First-principles data

Formula  Space group  Theory  Lattice constant a [angstrom]  Unit-cell parameter b [angstrom]  Unit-cell parameter c [angstrom]  Conventional unit-cell parameter β [deg]
CoCr3Fe2O8  Cm, no. 8  PBE+U  10.33  6.061  6.038  125.5